Calculated properties

Compound; Symmetry; System; Method; Result
alpha-PbO2-type SnO2; -; Pd substitutional on Sn; r2SCAN, against HSE06's band edges; "depth of the donor charge transition level from the CBM 2.03 eV; min(ET − EV, EC − ET) for the deepest defect level 1.10 eV"
Sr3MgSi2O8; C2/c; interstitial Au; r2SCAN, against HSE06's band edges; "depth of the donor charge transition level from the CBM 2.60 eV; min(ET − EV, EC − ET) for the deepest defect level 2.60 eV; acceptor ionization energy ΔEA from the valence band edge 3.98 eV"
Cu2CdGeSeS3; Cm; As interstitial; r2SCAN, against HSE06's band edges; "depth of the donor charge transition level from the CBM 0.59 eV; acceptor ionization energy ΔEA from the valence band edge 1.16 eV; min(ET − EV, EC − ET) for the deepest defect level 0.59 eV"
Mg2SeS; P-4m2; N interstitial; r2SCAN, against HSE06's band edges; "depth of the donor charge transition level from the CBM 2.74 eV; acceptor ionization energy ΔEA from the valence band edge 2.19 eV; min(ET − EV, EC − ET) for the deepest defect level 1.64 eV"